- molybdenum (Mo) (space group Im-3m, cubic), interstitial H paired with F sitting off-centre in the Mo vacancy, 108-site supercell, 2.13 Å apart, sharing no host neighbours, F beside 5 Mo, H beside 3 Mo: r²SCAN (remark: not checked against measurements; may include binding to the vacancy beside F; the interaction reaches far, so further shells and periodic images may matter) pair binding energy (positive when binding is favorable) 0.925 eV